Computed values

When I substituting for Cl (site 3 of 4) in SrCl4 in P-1 (1 in 24) is calculated with MS2 (remark: doubtful: it includes the strain energy of another functional's geometry), the substitutional energy is -0.4 eV.

We ran PBEsol on In_Al (12-fold site) in CoAg₂Al₂ in I4mm (on 1 of 10 sublattice sites) and found that its substitutional energy is 0.5 eV.

We ran r2SCAN+SOC on Ru substituting for W in WAs2 in C2/m (1 in 12) and found that its substitutional energy is -0.2 eV.

We ran PET-OMat-S (machine-learned potential) on Pd_Ir (site 1 of 2) in Ti₆Ir₇Al₁₆ in Fm-3m (on 1 of 7 sublattice sites) and found that its substitutional energy is 0.3 eV.

When Ba substituting for Cs in Cs2PtF4Cl2 in I4/mmm (1 in 8) is calculated with WC (remark: doubtful: it includes the strain energy of another functional's geometry), the substitutional energy is -1.9 eV.

When Au_Ni in WNi₄ in C2/m (on 1 of 24 sublattice sites) is calculated with optB86b-vdW (remark: doubtful: it includes the strain energy of another functional's geometry), the substitutional energy is 0.8 eV.

We ran MACE-MPA-0 (machine-learned potential) on Nb_Mo (site 3 of 4) in TaMo₃ in P-1 (on 1 of 24 sublattice sites) and found that its substitutional energy is 0.0 eV.

We ran HSE06 on Ga substituting for Sn in CdSnO3 in Pnma (1 in 8) and found that its substitutional energy is 2.3 eV.